Computed values

Compound & Space group & Case & Functional & Remark & Highest-frequency Γ mode without LO–TO splitting [cm^-1] \\
\hline
orthorhombic AlO4Sb & Cmmm & - & r2SCAN & without LO-TO splitting & 822 \\
half-Heusler GePtTi & - & (001) plane strained biaxially by +1.6%, remaining dimensions unchanged & PBEsol & without LO-TO splitting & 236 \\
hexagonal GeMn3 & P6_3/mmc & +1.2% equibiaxial strain in (11-20) & PET-OMat-S (machine-learned potential) & without LO-TO splitting & 289 \\
Nb2Pb & I4/mmm & - & HSE06 & without LO-TO splitting & 210 \\